DFT results

With r2SCAN meta-GGA, we obtain for a Zn atom (neighbours O at 1.95, 2.02, 2.04 and 2.24 Å; H at 1.82 Å; nearest metal In at 2.93 Å; 1.82 Å from the defect) at an O vacancy holding two H (charge 0; as two H on metals; the missing O was bonded to 2 In, 1 Ga and 1 Zn; nearest metals In at 2.1 Å, Zn at 2.2 Å, Ga at 2.3 Å, In at 2.6 Å and Zn at 3.0 Å) in non-crystalline InGaZnO4 (remark: not checked against measurements; a learned potential made the glass; with the core hole its sign may differ) a Zn 1s BE shift (initial state only) vs. mean Zn BE of the defect-free film of -0.09 eV and a Zn 1s binding energy shift in the initial-state approximation, relative to the same atom without the defect of -0.01 eV.